clean (110) facet of W, tetrakis(dimethylamido)hafnium adsorbed on a full inhibitor layer of aniline (bound by aniline → C6H6N* + ½ H2; 2.7 per nm²), supercell area of 1.48 nm²
functional: transition-state theory on r²SCAN+rVV10
remark: not checked against measurements; with estimated vibrations
Arrhenius activation energy of molecular desorption (250 °C): 0.86 eV
log10 of the prefactor of molecular desorption in s⁻¹ (250 °C): 19.1
log10 of the rate constant of molecular desorption in s⁻¹ (150 °C): 8.8
log10 of the rate constant of molecular desorption in s⁻¹ (250 °C): 10.8
log10 of the rate constant of molecular desorption in s⁻¹ (350 °C): 12.1

pristine amorphous Al2O3, bis(cyclopentadienyl)ruthenium adsorbed, supercell area of 1.11 nm²
functional: transition-state theory on ωB97M-V//r²SCAN+rVV10
remark: not checked against measurements; includes a rearrangement of the surface; one patch of a glass that a learned potential made
Arrhenius activation energy of molecular desorption (250 °C): 1.17 eV
log10 of the rate constant of molecular desorption in s⁻¹ (150 °C): 3.2
log10 of the rate constant of molecular desorption in s⁻¹ (250 °C): 5.9
log10 of the rate constant of molecular desorption in s⁻¹ (350 °C): 7.7
log10 of the rate constant of molecular desorption in s⁻¹ (450 °C): 9.0

clean (111) facet of Cu, RuO4 adsorbed on a full inhibitor layer of butyl(dimethylamino)dimethylsilane (bound by SiMe2(nBu)(NMe2) → SiC8H20N* + ½ H2; 1.3 per nm²), less one molecule per cell,, supercell area of 1.48 nm²
functional: transition-state theory on rev-vdW-DF2//r²SCAN+rVV10
remark: not checked against measurements; a better pose may have been missed; with estimated vibrations
Arrhenius activation energy of molecular desorption (250 °C): 2.79 eV
log10 of the rate constant of molecular desorption in s⁻¹ (150 °C): -16.2
log10 of the rate constant of molecular desorption in s⁻¹ (250 °C): -9.8
log10 of the rate constant of molecular desorption in s⁻¹ (350 °C): -5.5

clean (0001) facet of Ru, tricarbonyl(trimethylenemethane)ruthenium adsorbed on a full inhibitor layer of (dimethylamino)dimethyl(octyl)silane (bound by SiMe2(nOct)(NMe2) → SiC12H28N* + ½ H2; 1.9 per nm²), supercell area of 1.57 nm²
functional: transition-state theory on rev-vdW-DF2//r²SCAN+rVV10
remark: not checked against measurements; it binds more strongly between the inhibitors; with estimated vibrations
Arrhenius activation energy of molecular desorption (250 °C): 0.72 eV
log10 of the rate constant of molecular desorption in s⁻¹ (150 °C): 9.0
log10 of the rate constant of molecular desorption in s⁻¹ (250 °C): 10.6
log10 of the rate constant of molecular desorption in s⁻¹ (350 °C): 11.7

amorphous HfO2 with 6.7 OH per nm², HfCl4 adsorbed on a full inhibitor layer of aniline (bound by aniline + OH* → C6H6N* + H2O; 4.2 per nm²), less one molecule per cell,, 1.19 nm² cell
functional: transition-state theory on rev-vdW-DF2//r²SCAN+rVV10
remark: not checked against measurements; it binds more strongly between the inhibitors; one patch of a glass that a learned potential made; rates may be too high at low temperature; with estimated vibrations
Arrhenius activation energy of molecular desorption (250 °C): 0.56 eV
log10 of the rate constant of molecular desorption in s⁻¹ (150 °C): 11.6
log10 of the rate constant of molecular desorption in s⁻¹ (250 °C): 12.8

amorphous MoO3 with 4.1 × 10¹⁴ OH/cm² (model of Mo native oxide), bis(ethylbenzene)molybdenum adsorbed, supercell area of 1.46 nm²
functional: transition-state theory on optB88-vdW//r²SCAN+rVV10
remark: not checked against measurements; one patch of a glass that a learned potential made
Arrhenius activation energy of molecular desorption (250 °C): 2.60 eV
log10 of the rate constant of molecular desorption in s⁻¹ (150 °C): -12.1
log10 of the rate constant of molecular desorption in s⁻¹ (250 °C): -6.2
log10 of the rate constant of molecular desorption in s⁻¹ (350 °C): -2.2
log10 of the rate constant of molecular desorption in s⁻¹ (450 °C): 0.7

α-cristobalite SiO2(101) surface with 4.9 OCH3 groups per nm², tricarbonyl(trimethylenemethane)ruthenium adsorbed, supercell area of 1.63 nm²
functional: transition-state theory on ωB97M-V//r²SCAN+rVV10
remark: not checked against measurements
Arrhenius activation energy of molecular desorption (250 °C): 0.44 eV
log10 of the rate constant of molecular desorption in s⁻¹ (150 °C): 11.6
log10 of the rate constant of molecular desorption in s⁻¹ (250 °C): 12.6

model of the native oxide film on cobalt, wurtzite CoO(0001) with bridging OH at a surface density of 5.7 nm⁻², Mo(C6H6)2 adsorbed, supercell area of 1.40 nm²
functional: transition-state theory on rev-vdW-DF2//r²SCAN+rVV10
remark: not checked against measurements; a structure isn't fully relaxed; this method nearly closes the oxide's gap
Arrhenius activation energy of molecular desorption (250 °C): 0.55 eV
log10 of the rate constant of molecular desorption in s⁻¹ (150 °C): 10.0
log10 of the rate constant of molecular desorption in s⁻¹ (250 °C): 11.3
log10 of the rate constant of molecular desorption in s⁻¹ (350 °C): 12.1
log10 of the rate constant of molecular desorption in s⁻¹ (450 °C): 12.7

bare Mo(110), MoO2Cl2 adsorbed on a full inhibitor layer of benzenethiol (bound by PhSH → C6H5S* + ½ H2; 2.0 per nm²), 1.54 nm² cell
functional: transition-state theory on optB88-vdW//r²SCAN+rVV10
remark: not checked against measurements; the inhibitors move aside, over an unknown barrier; with estimated vibrations
Arrhenius activation energy of molecular desorption (400 °C): 1.93 eV
log10 of the rate constant of molecular desorption in s⁻¹ (250 °C): -0.5
log10 of the rate constant of molecular desorption in s⁻¹ (400 °C): 3.7
log10 of the rate constant of molecular desorption in s⁻¹ (550 °C): 6.3

clean (111) facet of Pt, (1,3-cyclohexadiene)(p-cymene)ruthenium adsorbed, supercell area of 1.07 nm²
functional: transition-state theory on optB88-vdW//r²SCAN+rVV10
remark: not checked against measurements; crowded by its periodic images; its electronic state is in doubt; the adsorbed molecule has a nearly broken bond
Arrhenius activation energy of molecular desorption (250 °C): 2.87 eV
log10 of the rate constant of molecular desorption in s⁻¹ (150 °C): -13.8
log10 of the rate constant of molecular desorption in s⁻¹ (250 °C): -7.2
log10 of the rate constant of molecular desorption in s⁻¹ (350 °C): -2.8
log10 of the rate constant of molecular desorption in s⁻¹ (450 °C): 0.3

TiN(111), with a full layer of O in the places of the next N, and H on one O in three, carrying the product of O-H* + RuCpEt(CO)2 → O-RuEt(CO)2* + CpH, H2 adsorbed, supercell area of 0.93 nm²
functional: transition-state theory on optB88-vdW//r²SCAN+rVV10
remark: not checked against measurements; the precursor's own reaction is doubtful
Arrhenius activation energy of molecular desorption (250 °C): 0.04 eV
log10 of the rate constant of molecular desorption in s⁻¹ (150 °C): 12.5
log10 of the rate constant of molecular desorption in s⁻¹ (250 °C): 12.6
log10 of the rate constant of molecular desorption in s⁻¹ (350 °C): 12.7
log10 of the rate constant of molecular desorption in s⁻¹ (450 °C): 12.7

NiAl (110), bare, tetrakis(tert-butoxo)hafnium adsorbed, supercell area of 0.92 nm²
functional: transition-state theory on r²SCAN+rVV10
remark: not checked against measurements; crowded by its periodic images
Arrhenius activation energy of molecular desorption (250 °C): 1.87 eV
log10 of the prefactor of molecular desorption in s⁻¹ (250 °C): 24.2
log10 of the rate constant of molecular desorption in s⁻¹ (150 °C): 1.9
log10 of the rate constant of molecular desorption in s⁻¹ (250 °C): 6.2
log10 of the rate constant of molecular desorption in s⁻¹ (350 °C): 9.0
log10 of the rate constant of molecular desorption in s⁻¹ (450 °C): 11.1

clean c-TaN(100), distorted, MoCl5 adsorbed on a full inhibitor layer of (dimethylamino)trimethylsilane (bound by SiMe3(NMe2) → SiC5H14N* + ½ H2; 1.9 per nm²), less one molecule per cell,, supercell area of 1.54 nm²
functional: transition-state theory on rev-vdW-DF2//r²SCAN+rVV10
remark: not checked against measurements; its electronic state is in doubt; the ideal slab's distortion is peculiar to this cell; with estimated vibrations
Arrhenius activation energy of molecular desorption (400 °C): 6.83 eV
log10 of the rate constant of molecular desorption in s⁻¹ (250 °C): -46.2
log10 of the rate constant of molecular desorption in s⁻¹ (400 °C): -31.5
log10 of the rate constant of molecular desorption in s⁻¹ (550 °C): -22.2